Simulation summary

At the HSE06+D3(BJ) level, InGa5As2P4 [P1] (remark: doubtful: it includes the strain energy of another functional's geometry) shows an energy relative to the composition-weighted average of Ga3AsP2 and In3AsP2 in their Cmc21 forms of 8.130 meV atom⁻¹.

According to WC, In2GaAsP2 [Cc] (remark: doubtful: it includes the strain energy of another functional's geometry) has an energy relative to the composition-weighted average of Ga3AsP2 and In3AsP2 in their Cmc21 forms of 4.254 meV atom⁻¹.